Simulation summary

Crystal	Space group	Case	Method	Remark	Result
Ca2PtAu	Amm2	Na substituting for Ca (next to 4 Au and 3 Pt), 1 in 12	r2SCAN meta-GGA	-	density of electronic states g(E) within roughly 0.4 eV on either side of the Fermi level 0.334 states/eV per atom
strontium copper oxide (SrCu2O3)	Cmmm, No. 65	-	HSE06 hybrid DFT	-	density of electronic states g(E) within roughly 0.4 eV on either side of the Fermi level 0.230 states/eV per atom
RuSn2	I4/mcm	-	DFT (PBEsol)	-	density of electronic states g(E) within roughly 0.4 eV on either side of the Fermi level 0.673 states/eV per atom
intermetallic Mg4CuIn	C2/c, No. 15	-	DFT (PBEsol)	-	density of electronic states g(E) within roughly 0.4 eV on either side of the Fermi level 0.367 states/eV per atom
Hf5ZrC4N2	P3m1, No. 156	Cl at the C position (Cl_C) (site 1 of 4), 1 in 16	DFT (PBEsol)	-	density of electronic states g(E) within roughly 0.4 eV on either side of the Fermi level 0.201 states/eV per atom
Ta4Nb2C3	P3m1	neutral B interstitial, 36-atom cell	DFT-LDA	-	density of electronic states g(E) within roughly 0.4 eV on either side of the Fermi level 0.360 states/eV per atom
Pd6AlSn2	P-62m	Zn substituting for Sn, 16.7% Zn	r2SCAN+SOC	-	density of electronic states g(E) within roughly 0.4 eV on either side of the Fermi level 0.375 states/eV per atom
calcium niobium oxide (CaNb3O6)	Immm, No. 71	Zr at the Nb position (Zr_Nb) (6-fold site), 1 in 12	r2SCAN meta-GGA	-	density of electronic states g(E) within roughly 0.4 eV on either side of the Fermi level 0.306 states/eV per atom
MgNi4Al8	C2/m	neutral Mg-on-Ni antisite, 26-atom cell	HSEsol	-	density of electronic states g(E) within roughly 0.4 eV on either side of the Fermi level 0.235 states/eV per atom
4H hexagonal elemental silver	-	substitutional Sc dopant (Sc_Ag) (site 2 of 2), 1 in 36	r2SCAN meta-GGA	doubtful: the k-mesh, or the interpolation on it, may be too coarse	density of electronic states g(E) within roughly 0.4 eV on either side of the Fermi level 0.287 states/eV per atom
calcium lanthanum indium oxide (CaLa2InO)	P2/m, No. 10	-	MGGAC	-	density of electronic states g(E) within roughly 0.4 eV on either side of the Fermi level 0.500 states/eV per atom
intermetallic Pt2AuCu9	P4/mmm, No. 123	neutral Pt vacancy (V_Pt), 48-atom cell	DFT (PBEsol)	-	density of electronic states g(E) within roughly 0.4 eV on either side of the Fermi level 0.341 states/eV per atom
intermetallic Ti2PdZn	F-43m, No. 216	Ga at the Zn position (Ga_Zn), 1 in 8	DFT (PBEsol)	-	density of electronic states g(E) within roughly 0.4 eV on either side of the Fermi level 0.836 states/eV per atom; spin polarization P close to the Fermi level 71.07 %; net μ_spin per cell 17.04 μ_B; largest atomic spin magnetic moment 1.150 μ_B
intermetallic TaCu3	P4/mmm, No. 123	Ag at the Cu position (Ag_Cu) (13-fold site), 1 in 24	DFT (PBEsol)	doubtful: it relaxed to a cell whose proportions differ from the given one's by over 8%	density of electronic states g(E) within roughly 0.4 eV on either side of the Fermi level 0.579 states/eV per atom
intermetallic Au2InSn3	P-6m2, No. 187	neutral antisite Sn on the In sublattice (Sn_In), 36-atom cell	rMS-RPBEl	-	density of electronic states g(E) within roughly 0.4 eV on either side of the Fermi level 0.424 states/eV per atom
Cu2C3S3	P-1, No. 2	Ge at the C position (Ge_C) (site 3 of 3), 1 in 12	r2SCAN+rVV10	doubtful: the average over energy may be far from the value at the Fermi level itself, and can even change the other way	density of electronic states g(E) within roughly 0.4 eV on either side of the Fermi level 0.217 states/eV per atom
intermetallic TiTa2NbMo4	R-3m, No. 166	neutral Nb vacancy (V_Nb), 32-atom cell	HSE03	-	density of electronic states g(E) within roughly 0.4 eV on either side of the Fermi level 0.806 states/eV per atom
strontium iron lead oxide (Sr2FePbO6)	P2_1/c, No. 14	neutral antisite Fe on the Pb sublattice (Fe_Pb), 40-atom cell	HSE06 hybrid DFT	not the ground state	density of electronic states g(E) within roughly 0.4 eV on either side of the Fermi level 0.047 states/eV per atom; spin polarization P close to the Fermi level 89.34 %; net μ_spin per cell 20 μ_B; largest atomic spin magnetic moment 3.820 μ_B
intermetallic Zr6RuBi2	P31m, No. 157	Ta at the Zr position (Ta_Zr) (13-fold site), 1 in 18	r2SCAN-L	-	density of electronic states g(E) within roughly 0.4 eV on either side of the Fermi level 0.889 states/eV per atom
rhodium nickel phosphide (RhNiP)	P4/nmm, No. 129	Cu at the Ni position (Cu_Ni), 1 in 8	DFT (PBEsol)	doubtful	density of electronic states g(E) within roughly 0.4 eV on either side of the Fermi level 0.236 states/eV per atom
intermetallic Ru2PtAl3	Cmmm, No. 65	neutral N interstitial (N_i), 24-atom cell	r2SCAN meta-GGA	-	density of electronic states g(E) within roughly 0.4 eV on either side of the Fermi level 0.146 states/eV per atom
BaPd5Au7	Imm2	Pt substituting for Pd (next to 7 Au and 3 Pd), 20% Pt	HSE06 hybrid DFT	-	density of electronic states g(E) within roughly 0.4 eV on either side of the Fermi level 0.326 states/eV per atom
HfZrCTe	P6_3mc, No. 186	neutral Te vacancy (V_Te), 32-atom cell	r2SCAN meta-GGA	-	density of electronic states g(E) within roughly 0.4 eV on either side of the Fermi level 0.307 states/eV per atom
intermetallic FeIrPt6	C2/m, No. 12	-	HSE06 hybrid DFT	-	density of electronic states g(E) within roughly 0.4 eV on either side of the Fermi level 0.482 states/eV per atom; spin polarization P close to the Fermi level 0.37 %; largest atomic spin magnetic moment 3.812 μ_B